DFT results

With r2SCAN, we obtain for TaCoSi [F-43m] (on the lattice of WCoSi) a mean distance to the nearest neighbour of 2.390 Å and a mean distance from the Ta site to its 4 nearest neighbours of 2.390 Å.